HSE12 run on ordered Mg₀.₅Cd₀.₅S₀.₇₅Te₀.₂₅ (space group R3m) finished: calculated energy band gap = 1.7 eV